Computed values

[r2SCAN meta-GGA] Cs2SrP2O7 [C2/c, #15] (remark: without LO-TO splitting): ω_max(Γ) = 1120 cm-1
[r2SCAN meta-GGA] LaZn2 [Imma, #74] (remark: without LO-TO splitting): ω_max(Γ) = 169 cm-1
[r2SCAN meta-GGA] YAl [Cmcm] (remark: without LO-TO splitting): ω_max(Γ) = 339 cm-1
[r2SCAN+U] dicalcium manganate [Cmce, #64] (remark: without LO-TO splitting): ω_max(Γ) = 838 cm-1
[r2SCAN meta-GGA] GaHfF5 [C2/c, #15] (remark: has imaginary modes; without LO-TO splitting): ω_max(Γ) = 627 cm-1
[r2SCAN+rVV10] SmOBr [P4/nmm] (remark: without LO-TO splitting): ω_max(Γ) = 515 cm-1
[r2SCAN+rVV10] Ag2AlTe3 [Cc, #9] (remark: without LO-TO splitting): ω_max(Γ) = 314 cm-1
[r2SCAN+U] MgVF4 [Cmmm, #65] (remark: without LO-TO splitting): ω_max(Γ) = 515 cm-1